DFT results

r²SCAN predicts that LaScS3 (Pnma) has an electron effective mass of 0.54 m_e.

r²SCAN predicts that Sc12Co6Te (Im-3) (remark: metallic, and in good metals electrons carry most of the heat) has a bulk over shear modulus of 2.24, a longitudinal sound speed of 5.16 km/s, a transverse sound speed of 2.73 km/s, a mean sound speed of 3.05 km/s, a Debye temperature of 339 K and a minimum lattice thermal conductivity of 0.82 W/(m K).

r²SCAN+rVV10 gives C6H22Cl7N4Rh (C2/c) a distance to the next valence band of 0.00 eV.

r²SCAN gives TiPt2Cu2 (C2/m) a unscreened plasma energy of free electrons of 4.63 eV, a least unscreened plasma energy over polarisations of 3.88 eV, a lowest plasmon of 21.96 eV, a sunlight absorbed by an opaque piece of 42 %, a daylight through a 10 nm film of 16 % and a width of hyperbolic range of 0.00 eV.

r²SCAN gives ScTaIr6 (P4/mmm) a nearest neighbours (Ir–Ir) of 2.73 Å, a nearest neighbours (Ta–Ir) of 2.73 Å and a nearest neighbours (Sc–Ir) of 2.77 Å.

r²SCAN+rVV10 predicts that C3H12F3N (Pnma) has an electron effective mass of 1.10 m_e.

r²SCAN gives Sr2LaAg (P4mm) a formation energy of -0.1 eV/atom.

r²SCAN predicts that MnRu2Zn (P4/mmm) has a colour CIELAB (L*) of 82, a colour CIELAB (a*) of 2, a colour CIELAB (b*) of 1 and a colour CIELAB (C*) of 2.